DFT results

When the reaction APTES → C9H22NO3Si* + H* (by N-H scission; APTES = (3-aminopropyl)triethoxysilane) on amorphous HfO2 with 6.7 OH/nm² (1.19 nm² surface unit cell) is calculated with HSE06-D3(BJ)//r2SCAN+rVV10 (remark: r2SCAN+rVV10 missed its lab check on barriers; a higher saddle may lie on the way; an unconfirmed saddle; one patch of a glass that a learned potential made), the activation barrier (from the adsorbed state) is 1.20 eV and the transition-state energy (relative to the separated reactants) is -1.04 eV. When the reaction [C2H3O2]* + Ru(acac)3 → acac* + [C2H3O2]Ru(acac)2 (Ru(acac)3 = tris(acetylacetonato)ruthenium) at a full inhibitor layer of acetic acid (bound by AcOH + OH* → C2H3O2* + H2O; 3.4 per nm²) on amorphous SiO2 with 4.1 OH/nm² (1.45 nm² surface unit cell) is calculated with HSE06-D3(BJ)//r2SCAN+rVV10 (remark: not checked against measurements; crowded by its periodic images; from a constrained structure, not a true saddle; one patch of a glass that a learned potential made; the slab has a lower form), the activation barrier (from the adsorbed state) is 2.57 eV. When the reaction CH3* + H* → CH4(g) (recombinative desorption) at the two atoms of one dimer (Ga-CH3 and P-H) on otherwise adsorbate-free GaP(001) in the 2×4 mixed-dimer structure (surface cell area 2.36 nm²) is calculated with r2SCAN+rVV10 (remark: this method missed its lab check on barriers; a higher saddle may lie on the way; the surface rearranged as it relaxed), the activation barrier is 1.60 eV and the reverse barrier (from the adsorbed products) is 1.55 eV. When the reaction C6H4N3* + H* → benzotriazole at a full inhibitor layer of benzotriazole (bound by benzotriazole + NH2* → C6H4N3* + NH3; 3.4 per nm²) on amorphous Si3N4 surface with 4.3 NH2 nm⁻² and 4.3 NH nm⁻² (1.16 nm² surface unit cell) is calculated with ωB97M-V//r2SCAN+rVV10 (remark: r2SCAN+rVV10 missed its lab check on layers' densities and losses; its edge-sharing tetrahedra may be unusually reactive; one patch of a glass that a learned potential made; the products lie above the transition state; the saddle may be that of another motion; the slab has a lower form), the activation barrier is 3.17 eV and the largest barrier from a minimum on the path itself is 3.41 eV. We ran r2SCAN+rVV10 on the etch step Cl2(g) → Cl (held as an anion, near the surface but with no covalent bond to it) + Cl (on the site's own Si and its neighbour Si), with the surface's Si-Si parted (the first reaction of Cl2 near the Si-Si back bond of (*Si)2(*SiCl)SiCl) on mono-Cl-terminated Si(100)-(2×1) (one Cl bonded to each dimer atom) (surface unit cell of 1.18 nm²) (remark: this method missed its lab check on barriers; another bond may react more easily) and found that its activation barrier (from the adsorbed state) is 0.64 eV, its transition-state energy (relative to the separated reactants) is 0.46 eV, its reverse barrier is 0.73 eV and its overall barrier (largest rise from any state to a later one) is 0.64 eV. When the reaction Si2Cl6 → Si(SiCl3)Cl2* + Cl* on clean Cu(111) (0.88 nm² surface unit cell) is calculated with r2SCAN+rVV10 (remark: this method missed its lab check on barriers; a lower, reacted state exists), the activation barrier (from the adsorbed state) is 0.67 eV. When the ligand transfer F* + SiCl(CH3)3 → Cl* + SiF(CH3)3, which hands Cl to a top Zn atom (originally bonded to 4 F and 1 O) on fluorinated w-ZnO(10-10) (11.9 F/nm²) (surface unit cell of 1.34 nm²) is calculated with RPBE//r2SCAN+rVV10 (remark: r2SCAN+rVV10 missed its lab check on barriers; the surface is metastable, as it has a lower form), the activation barrier (from the adsorbed state) is 0.75 eV, the transition-state energy (relative to the separated reactants) is 1.24 eV, the reverse barrier (from the adsorbed products) is 0.91 eV and the overall barrier (largest rise from any state to a later one, desorption included) is 1.24 eV. We ran HSE06-D3(BJ)//r2SCAN+rVV10 on the reaction O-H* + TiCl4 → O-TiCl3* + HCl (first ligand exchange) on hydroxylated ZrO2 (monoclinic) (-111), 4.5 bridging OH/nm^2 (surface cell area 1.33 nm²) (remark: r2SCAN+rVV10 missed its lab check on barriers) and found that its activation barrier (from the adsorbed state) is 0.83 eV, its transition-state energy (relative to the separated reactants) is -2.49 eV, its reverse barrier (from the adsorbed products) is 0.42 eV and its overall barrier (largest rise from any state to a later one, desorption included) is 0.90 eV. We ran rev-vdW-DF2//r2SCAN+rVV10 on the reaction O-H* + MoF6 → O-MoF5* + HF on disordered RuO2 on Ru(0001) with an OH density of 3.8 nm⁻² (ruthenium native-oxide model) (1.57 nm² surface unit cell) (remark: r2SCAN+rVV10 missed its lab check on barriers; a higher saddle may lie on the way; a structure isn't fully relaxed; its electronic state is in doubt; one patch of a glass that a learned potential made; the reference surface relaxed to a lower form) and found that its activation barrier (from the adsorbed state) is 0.40 eV and its transition-state energy (relative to the separated reactants) is -0.75 eV. When the ligand transfer F* + SiCl4 → Cl* + SiFCl3, which hands Cl to a top Zr atom (originally bonded to 6 F) on β-ZrF4(-111) slab (surface unit cell of 1.80 nm²) is calculated with HSE06-D3(BJ)//r2SCAN+rVV10 (remark: r2SCAN+rVV10 missed its lab check on barriers), the activation barrier (from the adsorbed state) is 1.03 eV, the transition-state energy (relative to the separated reactants) is 0.45 eV, the reverse barrier (from the adsorbed products) is 1.13 eV and the overall barrier (largest rise from any state to a later one, desorption included) is 1.03 eV. We ran HSE06-D3(BJ)//r2SCAN+rVV10 on the reaction O-H* + HfCpCl3 → O-HfCl3* + CpH (HfCpCl3 = trichloro(cyclopentadienyl)hafnium) on Cu native-oxide surrogate, Cu2O(100) with 5.6 bridging OH per square nanometer (1.43 nm² surface unit cell) (remark: r2SCAN+rVV10 missed its lab check on barriers; includes a rearrangement of the surface) and found that its activation barrier (from the adsorbed state) is 1.15 eV. We ran RPBE//r2SCAN+rVV10 on the reaction Ti(NMe2)4 → Ti(NMe2)3* + NMe2* (dissociative adsorption) on clean Mo(110) (surface cell area 1.12 nm²) (remark: r2SCAN+rVV10 missed its lab check on barriers) and found that its activation barrier (from the adsorbed state) is 0.46 eV, its transition-state energy (relative to the separated reactants) is 0.50 eV, its reverse barrier is 0.13 eV and its overall barrier (largest rise from any state to a later one) is 0.50 eV. We ran rev-vdW-DF2//r2SCAN+rVV10 on the reaction Ge2H6(g) → GeH3* + GeH3* (dissociative adsorption; GeH3 goes to the Ge adatom and GeH3 to the Ge rest atom) at an adatom and the nearest rest atom (bare Ge and bare Ge) on clean Ge(111)-2×2 with adatoms (1.66 nm² cell) (remark: r2SCAN+rVV10 missed its lab check on barriers) and found that its activation barrier (from the adsorbed state) is 0.86 eV, its transition-state energy (relative to the separated reactants) is 0.50 eV, its reverse barrier is 1.52 eV and its overall barrier (largest rise from any state to a later one) is 0.86 eV. When the reaction Ru(chd)(CO)3 → C9H7O3Ru* + H* (by C-H scission; Ru(chd)(CO)3 = tricarbonyl(1,3-cyclohexadiene)ruthenium) on clean (001) surface of C54-type TiSi2 (1.57 nm² surface unit cell) is calculated with RPBE//r2SCAN+rVV10 (remark: r2SCAN+rVV10 missed its lab check on barriers; includes a rearrangement of the surface; the adsorbed molecule has a nearly broken bond; the slab has a lower form), the activation barrier (from the adsorbed state) is 0.95 eV. When the reaction SiMe3(NMe2) → SiMe3* + NMe2* (dissociative adsorption) on bare Al(111) (1.10 nm² cell) is calculated with RPBE//r2SCAN+rVV10 (remark: r2SCAN+rVV10 missed its lab check on barriers), the activation barrier (from the adsorbed state) is 1.47 eV, the transition-state energy (relative to the separated reactants) is 1.91 eV, the reverse barrier is 0.95 eV and the overall barrier (largest rise from any state to a later one) is 1.91 eV. When the etch step (*Ge)(*GeH)(*Si)Si(OH) + HF(g) → (*GeH)(*Si)SiF(OH) + *GeH (HF breaking the Si-Ge back bond) on dimer-reconstructed (100) face of Si0.5Ge0.5 with OH bound to each dimer's silicon atom and H to its germanium partner, alternating sides along the row (central Si, starting bonds to O/Si/Ge/Ge = 1.66/2.36/2.39/2.47 Å, dissociation of the 2.39 Å bond, 1.22 nm² per cell) is calculated with HSE06-D3(BJ)//r2SCAN+rVV10 with a ωB97M-V cluster correction (remark: r2SCAN+rVV10 missed its lab check on barriers; one random arrangement of the alloy), the activation barrier (from the adsorbed state) is 1.89 eV, the transition-state energy (relative to the separated reactants) is 1.26 eV and the reverse barrier is 2.03 eV. When the reaction O-H* + (O)2MoCl3* → (O)3MoCl2* + HCl (later ligand exchange; following O-H* + MoCl5 → O-MoCl4* + HCl and then O-H* + O-MoCl4* → (O)2MoCl3* + HCl; the grafted Mo is bonded to two O and one OH of the surface) on (0001)-oriented α-Al2O3 with a hydroxylated surface, 15.3 bridge-bonded OH per nm² (surface cell area 1.37 nm²) is calculated with HSE06-D3(BJ)//r2SCAN+rVV10 (remark: r2SCAN+rVV10 missed its lab check on barriers; a higher saddle may lie on the way), the activation barrier (from an intermediate) is 0.68 eV, the reverse barrier (from an intermediate) is 0.52 eV and the overall barrier (largest rise from any state to a later one, desorption included) is 0.96 eV. We ran r2SCAN+rVV10 on the reaction C4H10O3P* + H2O → BuPO3H2 + OH* at a full inhibitor layer of butylphosphonic acid (bound by BuPO3H2 → PC4H10O3* + ½ H2; 5.4 per nm²) on bare W(110) (1.48 nm² cell) (remark: this method missed its lab check on layers' densities and losses) and found that its activation barrier (from the adsorbed state) is 1.10 eV, its transition-state energy (relative to the separated reactants) is 0.76 eV and its reaction energy (from the separated reactants to the separated products, with the surface annealed) is 1.61 eV. We ran HSE06-D3(BJ)//r2SCAN+rVV10 on the etch step *Ga + *OH + HF(g) + HF(g) → *Ga-F + HF(g) + H2O(g) (HF turning OH into H2O, with a second HF as the proton's relay) on GaAs(110), with one OH on each top Ga and one H on each top As (1.35 nm² cell) (remark: not checked against measurements; the surface is metastable, as it has a lower form) and found that its activation barrier (from the adsorbed state) is 0.19 eV, its transition-state energy (relative to the separated reactants) is -1.18 eV, its reverse barrier (from the adsorbed products) is 0.23 eV and its overall barrier (largest rise from any state to a later one, desorption included) is 1.07 eV. We ran rev-vdW-DF2//r2SCAN+rVV10 on the reaction Ru(PhEt)(Et-chd) → Ru(PhEt)* + Et-chd (Ru(PhEt)(Et-chd) = (1-ethyl-1,4-cyclohexadiene)(ethylbenzene)ruthenium) on amorphous WO3 with 4.1 OH per nm² (a model of tungsten's native oxide) (1.46 nm² cell) (remark: r2SCAN+rVV10 missed its lab check on barriers; a lower path may exist; an electron probably moves on adsorption; crowded by its periodic images; from a constrained structure, not a true saddle; may be too low, as electrons probably enter the slab's coarsely sampled conduction band; one patch of a glass that a learned potential made; the adsorbed molecule is an ion) and found that its activation barrier (from the adsorbed state) is 1.09 eV. We ran r2SCAN on r2SCAN+rVV10 geometries on the reaction Si-O + H2O → Si-OH + H-O of one molecule with one Si-O bond in non-crystalline Y2Si2O7 (attack at Si with 4 O nearest neighbors, breaking a typical 1.66 Å bond to O, which has 1 Si and 2 Y neighbors and bond angles of 99° and 126° with that bond) (remark: barely checked against measurements; a learned potential made the glass; other bonds change too; probably about 0.2 eV too low, to judge by coupled cluster on molecules; the search is unsure in glasses with a metal; includes the molecule's move from another atom, where it may react more easily; a higher saddle may lie on the way) and found that its activation barrier (from the molecule's lowest state beside the bond) is 0.65 eV. We ran r2SCAN+rVV10 on the reaction Ti-O + H2O → Ti-OH + H-O of one molecule with one Ti-O bond in non-crystalline TiO2 (at the bond with the lowest TS energy found) (remark: barely checked against measurements; a learned potential made the glass; probably about 0.2 eV too low, to judge by coupled cluster on molecules; the search is unsure in glasses with a metal; the attacked bond doesn't fully break) and found that its activation barrier (from the molecule's lowest state beside the bond) is 0.59 eV. When the reaction Al (second layer) + Si (top layer) → Al (top layer) + Si (second layer) (direct exchange between the top two layers; the two bonded atoms swap places directly, with no adatom or vacancy to help) on adsorbate-free Si(001)-(2×1) (surface cell area 2.36 nm²) is calculated with HSE06-D3(BJ)//r2SCAN+rVV10 (remark: not checked against measurements; its electronic state is in doubt), the activation barrier is 1.65 eV and the reverse barrier (from an intermediate) is 2.03 eV. We ran rev-vdW-DF2//r2SCAN+rVV10 on the etch step *RuBr + *Br → RuBr2(g) (the Ru is an adatom, and takes Br from the terrace) on Ru(0001) with 1.0×10¹⁴ Br/cm² on its terrace (surface unit cell of 1.01 nm²) (remark: not checked against measurements; a higher saddle may lie on the way; its electronic state is in doubt) and found that its activation barrier is 0.18 eV. We ran r2SCAN+rVV10 on the reaction Si-N + H2O → Si-OH + H-N of one molecule with one Si-N bond in hydrogenated silicon-rich silicon nitride (SRN, a-SiN:H, H atomic fraction 13%) represented by Si52N56H16 (at one 1.73 Å bond picked as typical, with the attacked Si bonded to 1 H, 2 N and 1 Si, and the leaving N to 3 Si at angles of 108° and 127° to the bond) (remark: barely checked against measurements; the glass is a bond-switching model; other bonds change too; probably about 0.2 eV too low, to judge by coupled cluster on molecules; includes the molecule's move from another atom, where it may react more easily; the attacked bond doesn't fully break) and found that its activation barrier (from the molecule's lowest state beside the bond) is 1.93 eV. When the reaction Mo(CO)5* + H2 → Mo(CO)4(H2)* + CO on TiN(111), with a full layer of O in the places of the next N, and H on one O in three, carrying the product of Mo(CO)6 → Mo(CO)5* + CO (0.93 nm² cell) is calculated with RPBE//r2SCAN+rVV10 (remark: not checked against measurements; the ligand could probably leave far faster unaided; the precursor's own reaction is doubtful; the saddle may be that of another motion), the activation barrier (from the adsorbed state) is 1.12 eV and the transition-state energy (relative to the separated reactants) is 1.17 eV. When the reaction HfCp(NMe2)3 → C11H22HfN3* + H* (by C-H scission; HfCp(NMe2)3 = (cyclopentadienyl)tris(dimethylamido)hafnium) on bare Co(0001) (0.84 nm² cell) is calculated with RPBE//r2SCAN+rVV10 (remark: r2SCAN+rVV10 missed its lab check on barriers; crowded by its periodic images), the activation barrier (from the adsorbed state) is -0.61 eV and the transition-state energy (relative to the separated reactants) is 1.28 eV.